Calculated properties

Task: estimate the r²SCAN-D4//ωB97X-D3(BJ) result for gaseous AlMe2(NC4H8) (name: dimethyl(pyrrolidino)aluminium) (remark: not checked against measurements).
Answer: adiabatic ionization potential 7.21 eV

Task: estimate the ωB97X-D3(BJ) result for the transition state of the gas-phase protolysis RhCp(CO)2 + PH3 → Rh(PH2)(CO)2 + CpH (reaction path with spin multiplicity 1).
Answer: length of the breaking Rh–C bond 2.33 Å, Rh-C Mayer bond order (breaking bond) 0.59, length of the breaking H–P bond 1.72 Å, H-P Mayer bond order (breaking bond) 0.46, r_Rh–P (forming bond) 2.31 Å and Mayer bond order between the bond-forming Rh and P atoms 0.75

Task: estimate the DFT-LDA result for monolayer AlGaS2Se in the α-In2Se3 structure (bottom to top: S-Al-Se-Ga-S) (the polar form is the one with its fourfold metal below, in a form with sixfold metals and the middle anion off-centre, on its own relaxed lattice) (remark: not checked against measurements).
Answer: energy relative to the polar phase -229.90 meV per 5-atom cell

Q: What does ωB97X-D3(BJ) give for the ligand redistribution HfH(CH3O)3(g) + BH3(g) → HfH2(CH3O)2(g) + BH2OCH3(g)?
A: The ΔrS(298 K, 1 bar) is 25.0 J/(mol K) and the ΔZPVE from reactants to products is 5.2 kJ/mol.

Task: estimate the r²SCAN+rVV10 result for the reaction Zn-O + HF → Zn-F + H-O of one molecule with one Zn-O bond in amorphous phase of Zn2SiO4 (one typical site: 1.95 Å bond, attacked Zn with 4 O neighbors, leaving O with 1 Si and 2 Zn neighbors, angles to the bond 109° and 135°) (remark: a learned potential made the glass).
Answer: zero-point energy correction to the pre-reaction complex energy (relative to the free gas and the empty glass) 0.06 eV

Task: estimate the DFT (PBEsol) result for an isolated P adatom on Pt(111) (remark: the same calculation in r2SCAN+rVV10 missed its lab check on barriers).
Answer: Ea for hopping along the fast-diffusion direction 0.529 eV

Task: estimate the r2SCAN meta-GGA result for Mn on Ga's site next to Si on Ga's site in wurtzite GaN (P63mc) (charge +1, Cs symmetry, local vibrational mode: the 6th highest of 8, in a phonon gap) (remark: its lab check passed, but had no case like this).
Answer: vibrational frequency in the harmonic approximation 396 cm^-1 and harmonic LVM frequency ω with ³⁰Si instead of ²⁸Si as the defect Si atom 391 cm^-1

Q: What does r2SCAN meta-GGA give for an O atom (bonded to 1 In and 3 Zn; 3.59 Å from the defect) at an O vacancy (charge +2; the missing O was bonded to 1 In and 3 Zn; nearest metals Zn at 1.8 Å, In at 2.5 Å, Zn at 2.5 Å, Zn at 2.6 Å and In at 3.3 Å) in amorphous indium zinc oxide with an atomic In:Zn ratio of 1:2 (remark: such values missed their lab check; a learned potential made the glass; includes a lasting rearrangement of the glass)?
A: The oxygen-17 quadrupolar coupling C_Q is 1.88 MHz and the quadrupole asymmetry parameter η is 0.89.

Q: What does LAK on r²SCAN geometries give for a Ga atom (bonded to 4 O at 1.81 to 1.86 Å) in amorphous In-Ga-Zn-O (In:Ga:Zn = 2:3:1) (pristine structure from quench run 3) (remark: such values missed their lab check; a learned potential made the glass)?
A: The quadrupole interaction constant C_Q of the ⁷¹Ga nucleus is 23.1 MHz.

Task: estimate the r²SCAN on HSE06 geometries result for the La-Ta pair (La_Hf–Ta_Hf) in monoclinic HfO2 (charge -1, spin 1/2, about C1 symmetry, nucleus: Hf with 7 O at 2.04 to 2.24 Å, 3.5 Å from the atom with the most spin).
Answer: net spin within the atom's Voronoi cell 0.004 electrons

Task: estimate the PBE0-D3(BJ)/SMD//B3LYP-D4 result for aq. ClO⁻ oxidation of Si(SiH3)3-SiH3 (Si-Si bond, Si cluster model) (reactants plus 3 explicit H2O, etchant conc. 1 M, multistep oxidative route) (remark: this method missed its lab check; no saddle was found, so a constrained structure stands in for it).
Answer: ΔG‡(TS1) vs. separated reactants (Si–O formation, 25 °C) 44.8 kJ/mol

Q: What does TASK give for interstitial O near the SiO2/Si(111) interface (0.4 Å into the Si from interface 2, bonded to 2 Si at charge 0) (remark: one site in one model; shallow levels aren't counted)?
A: The defect charge stable across the Si bandgap is 0.00 e.

Q: What does PBEsol on HSE06 geometries give for the Al-Hf pair (Al_Zr–Hf_Zr) in m-ZrO2 (charge 0, spin 1/2, about C1 symmetry, nucleus: O with 3 Zr at 2.05 to 2.20 Å, 2.76 Å from the atom with the most spin) (remark: a lower, rearranged state exists)?
A: The isotropic hyperfine parameter a for ¹⁷O is -6.27 MHz, the axial component of the ¹⁷O hyperfine tensor, (A∥ − A_iso)/2 is -10.6 MHz and the net spin within the atom's Voronoi cell is 0.067 electrons.

Task: estimate the RPBE//r²SCAN+rVV10 result for the reaction O-SiMe2(NMe2)* + H2O → O-SiMe2(OH)* + HNMe2 (co-reactant's ligand exchange; following O-H* + SiMe2(NMe2)2 → O-SiMe2(NMe2)* + HNMe2; the grafted Si is bonded to one O of the surface) on amorphous SiO2 with 4.1 OH per nm² (1.45 nm² cell) (remark: r2SCAN+rVV10 missed its lab check on barriers; a higher saddle may lie on the way; one patch of a glass that a learned potential made; the saddle covers only a later part of the step).
Answer: reaction barrier, largest energy increase from a minimum to a saddle 1.19 eV and transition state energy with respect to the isolated reactants 0.85 eV

Task: estimate the r²SCAN+rVV10 result for the reaction F* + H* → HF(g) (recombinative desorption) at two top atoms that face each other across a trough (Ge-F and Ge-H) on otherwise hydrogen-terminated Ge(110) surface (in-plane supercell area 1.36 nm²).
Answer: change in the reaction energy on including ZPE, with the products fully separated -0.01 eV

Task: estimate the B3LYP-D4/C-PCM with no outer waters result for aqueous [Ba(C2H3O2)(OH)(H2O)4] (roughly capped trigonal prismatic, singlet, ligand bound by 2 carboxyl O; ligand, in any protonation state: acetate).
Answer: maximum harmonic vibrational wavenumber 3845 cm^-1